tantalum monophosphide (#109), under uniaxial strain of -1.6% in the [110] direction | PET-MAD-S 1.6+D3(BJ) (machine-learned potential) | E_strained − E_unstrained 4.135 meV atom⁻¹ | longitudinal stress in uniaxial tension (+) or compression (−) -5.536 GPa
YSc₂AlN₄ (#166), +1.6% (101̄0) biaxial strain, out-of-plane dimension fixed | r²SCAN+D3(BJ)-ATM | E_strained − E_unstrained 9.050 meV atom⁻¹ | mean in-plane stress σ∥ (positive = tensile) 7.725 GPa
ordered Ge₀.₅Si₀.₅C (#187), under uniaxial strain of -0.5% in the [112̄0] direction | r²SCAN+rVV10 | E_strained − E_unstrained 0.577 meV atom⁻¹ | longitudinal stress in uniaxial tension (+) or compression (−) -2.246 GPa
CdAlGaSe₃Te (#1), +3% (100) biaxial strain, out-of-plane dimension fixed | PET-MAD-S 1.6+D3(BJ) (machine-learned potential) | E_strained − E_unstrained 13.53 meV atom⁻¹ | mean in-plane stress σ∥ (positive = tensile) 2.462 GPa